Calculated properties

Mg4PdCu2 intermetallic (space group No. 166) by PET-OMat-S (machine-learned potential) => lowest optical-branch frequency at the BZ center (negative for an imaginary mode) 93.02 cm⁻¹
strontium copper antimonide (SrCuSb2) (space group No. 129) by PET-OMat-S (machine-learned potential) => lowest optical-branch frequency at the BZ center (negative for an imaginary mode) -85.38 cm⁻¹